Computed values

[r²SCAN] Hf5ZrFe6 in Cmmm, No. 65: volume per atom = 15.5 A^3/atom
[r²SCAN] La4ScMg3 in P4/mmm, No. 123: closest La–Mg contact distance = 3.42 Å, closest La–Sc contact distance = 3.47 Å
[r²SCAN] SrMg3TiN4 in Cm, No. 8: ratio of bulk to shear moduli (K/G) = 1.68, longitudinal wave speed cL = 7.49 km s⁻¹, transverse acoustic velocity = 4.32 km s⁻¹, Debye velocity = 4.79 km s⁻¹, TD = 601 K, κL,min = 1.6 W/m-K
[HSE] Ba2(ClO2)4·7H2O in C2/c, No. 15: theoretical VBM–CBM gap = 4.46 eV